{"formula": "α-cristobalite SiO2(101) with 4.9 NH2 per nm²", "case": "reaction N-H* + MgCp2 → N-Mg(C5H5)* + CpH (first ligand exchange), 1.63 nm² cell", "xc": "r2SCAN+rVV10", "remark": "the surface is metastable, as it has a lower form", "d_Mg–N (newly formed bond, final state) [Å]": 1.98}